With r²SCAN+rVV10, we obtain for one CH4 molecule in amorphous SiBCN with 8% H (modelled as Si28B24N54C8H10) (at one cell's lowest site, centred 2.42 Å from the nearest atom of the undisturbed glass, closest contact H to H 2.20 Å, at rest) (remark: the glass is a bond-switching model; for the intact gas, which may also react with the glass) a harmonic vibrational frequency of the guest's 13th highest mode with the glass atoms frozen of 130 cm^-1, a harmonic vibrational frequency of the guest's 14th highest mode with the glass atoms frozen of 130 cm^-1 and a harmonic vibrational frequency of the guest's 15th highest mode with the glass atoms frozen of 110 cm^-1. With r²SCAN+rVV10, we obtain for one HF molecule in densified glassy SiO2 (at one cell's lowest site, centred 2.53 Å from the nearest atom of the undisturbed glass, closest contact H to O 1.63 Å, at rest) (remark: the glass is a bond-switching model) a highest harmonic frequency of the guest (host atoms fixed) of 3380 cm^-1, a harmonic wavenumber ν̃ of the 2nd highest guest mode in a rigid glass matrix of 930 cm^-1, a 3rd highest harmonic frequency of the guest (host atoms fixed) of 660 cm^-1, a harmonic vibrational frequency of the guest's 4th highest mode with the glass atoms frozen of 220 cm^-1, a harmonic vibrational frequency of the guest's 5th highest mode with the glass atoms frozen of 160 cm^-1 and a harmonic vibrational frequency of the guest's 6th highest mode with the glass atoms frozen of 140 cm^-1. Calculations on one Kr atom in silicon oxycarbide (amorphous, 9 at% C, 0 at% H, model formula Si42C10O64) (at one cell's lowest site, centred 3.46 Å from the nearest atom of the undisturbed glass, closest contacts Kr to O 3.47 Å and Kr to O 3.49 Å, at rest) with r²SCAN+rVV10 (remark: the glass is a bond-switching model) yield a highest harmonic frequency of the guest (host atoms fixed) of 40 cm^-1, a harmonic wavenumber ν̃ of the 2nd highest guest mode in a rigid glass matrix of 30 cm^-1 and a 3rd highest harmonic frequency of the guest (host atoms fixed) of 10 cm^-1. With r²SCAN+rVV10, we obtain for one CH4 molecule in amorphous Si:H at 10 at.% H concentration (cell composition H12Si108) (at one cell's bottleneck, in a ring of 16 Si atoms, centred 1.46 Å from the nearest atom of the undisturbed glass, closest contact H to H 1.82 Å, at the transition state) (remark: a learned potential made the glass) a harmonic vibrational frequency of the guest's 13th highest mode with the glass atoms frozen of 330 cm^-1 and a harmonic vibrational frequency of the guest's 14th highest mode with the glass atoms frozen of 240 cm^-1. With r²SCAN+rVV10, we obtain for one Xe atom in amorphous SiCN:H with a hydrogen content of 39 at.% (simulation cell Si36N22C28H54) (at one cell's lowest site, centred 2.96 Å from the nearest atom of the undisturbed glass, closest contact Xe to H 3.05 Å, at rest) (remark: the glass is a bond-switching model) a highest harmonic frequency of the guest (host atoms fixed) of 50 cm^-1, a harmonic wavenumber ν̃ of the 2nd highest guest mode in a rigid glass matrix of 40 cm^-1 and a 3rd highest harmonic frequency of the guest (host atoms fixed) of 20 cm^-1. Calculations on one HF molecule in porous organosilicate glass (SiCOH) with two methyl groups to three Si (modelled as Si27C18O45H54) (at one cell's lowest site, centred 2.62 Å from the nearest atom of the undisturbed glass, closest contact H to O 1.66 Å, at rest) with r²SCAN+rVV10 (remark: the glass is a bond-switching model) yield a highest harmonic frequency of the guest (host atoms fixed) of 3460 cm^-1, a harmonic wavenumber ν̃ of the 2nd highest guest mode in a rigid glass matrix of 800 cm^-1, a 3rd highest harmonic frequency of the guest (host atoms fixed) of 700 cm^-1, a harmonic vibrational frequency of the guest's 4th highest mode with the glass atoms frozen of 180 cm^-1, a harmonic vibrational frequency of the guest's 5th highest mode with the glass atoms frozen of 70 cm^-1 and a harmonic vibrational frequency of the guest's 6th highest mode with the glass atoms frozen of 40 cm^-1. With r²SCAN+rVV10, we obtain for one triplet O2 molecule in amorphous Si2N2O (at one cell's lowest site, centred 3.23 Å from the nearest atom of the undisturbed glass, closest contact O to O 3.07 Å, at rest) (remark: a learned potential made the glass; the search can miss sites where the gas takes an electron or reacts) a highest harmonic frequency of the guest (host atoms fixed) of 1620 cm^-1, a harmonic wavenumber ν̃ of the 2nd highest guest mode in a rigid glass matrix of 110 cm^-1, a 3rd highest harmonic frequency of the guest (host atoms fixed) of 90 cm^-1, a harmonic vibrational frequency of the guest's 4th highest mode with the glass atoms frozen of 60 cm^-1, a harmonic vibrational frequency of the guest's 5th highest mode with the glass atoms frozen of 60 cm^-1 and a harmonic vibrational frequency of the guest's 6th highest mode with the glass atoms frozen of 50 cm^-1. With r²SCAN+rVV10, we obtain for one triplet O2 molecule in organosilicate glass (SiCOH) with 25% of its bridges as Si-CH2-Si (Si32C16O48H32 model) (at one cell's lowest site, centred 2.62 Å from the nearest atom of the undisturbed glass, closest contact O to H 2.57 Å, at rest) (remark: the glass is a bond-switching model; the search can miss sites where the gas takes an electron or reacts) a highest harmonic frequency of the guest (host atoms fixed) of 1630 cm^-1, a harmonic wavenumber ν̃ of the 2nd highest guest mode in a rigid glass matrix of 80 cm^-1, a 3rd highest harmonic frequency of the guest (host atoms fixed) of 70 cm^-1, a harmonic vibrational frequency of the guest's 4th highest mode with the glass atoms frozen of 60 cm^-1, a harmonic vibrational frequency of the guest's 5th highest mode with the glass atoms frozen of 50 cm^-1 and a harmonic vibrational frequency of the guest's 6th highest mode with the glass atoms frozen of 40 cm^-1. With r²SCAN+rVV10, we obtain for one He atom in 7 at.% F-doped silica glass (SiOF) modeled as Si36F8O68 (at one cell's lowest site, centred 3.12 Å from the nearest atom of the undisturbed glass, closest contact He to O 3.14 Å, at rest) (remark: the glass is a bond-switching model) a highest harmonic frequency of the guest (host atoms fixed) of 90 cm^-1 and a harmonic wavenumber ν̃ of the 2nd highest guest mode in a rigid glass matrix of 60 cm^-1. With r²SCAN+rVV10, we obtain for one Cl2 molecule in non-crystalline SiC hydrogenated to 42 at.% H (cell formula Si40C44H60) (at one cell's lowest site, centred 2.17 Å from the nearest atom of the undisturbed glass, closest contact Cl to H 1.90 Å, at rest) (remark: the glass is a bond-switching model; for the intact gas, which may also react with the glass) a highest harmonic frequency of the guest (host atoms fixed) of 340 cm^-1, a harmonic wavenumber ν̃ of the 2nd highest guest mode in a rigid glass matrix of 210 cm^-1, a 3rd highest harmonic frequency of the guest (host atoms fixed) of 150 cm^-1, a harmonic vibrational frequency of the guest's 4th highest mode with the glass atoms frozen of 120 cm^-1, a harmonic vibrational frequency of the guest's 5th highest mode with the glass atoms frozen of 100 cm^-1 and a harmonic vibrational frequency of the guest's 6th highest mode with the glass atoms frozen of 80 cm^-1. Calculations on one NH3 molecule in Si44N62H26 supercell representing amorphous SiN:H with 20 at% H (at one cell's bottleneck, in a ring of 6 Si and 6 N atoms, centred 2.03 Å from the nearest atom of the undisturbed glass, closest contact H to N 1.49 Å, at the transition state) with r²SCAN+rVV10 (remark: the glass is a bond-switching model; for the intact gas, which may also react with the glass; a lower path may be missing) yield a highest harmonic frequency of the guest (host atoms fixed) of 3480 cm^-1, a harmonic wavenumber ν̃ of the 2nd highest guest mode in a rigid glass matrix of 3210 cm^-1, a 3rd highest harmonic frequency of the guest (host atoms fixed) of 2850 cm^-1, a harmonic vibrational frequency of the guest's 4th highest mode with the glass atoms frozen of 1670 cm^-1, a harmonic vibrational frequency of the guest's 5th highest mode with the glass atoms frozen of 1630 cm^-1 and a harmonic vibrational frequency of the guest's 6th highest mode with the glass atoms frozen of 1360 cm^-1. With r²SCAN+rVV10, we obtain for one He atom in hydrogen-containing amorphous carbon (36 at.% H, cell formula C96H54) (at one cell's bottleneck, centred 1.75 Å from the nearest atom of the undisturbed glass, closest contact He to H 1.84 Å, at the transition state) (remark: the glass is a bond-switching model) a highest harmonic frequency of the guest (host atoms fixed) of 470 cm^-1 and a harmonic wavenumber ν̃ of the 2nd highest guest mode in a rigid glass matrix of 190 cm^-1.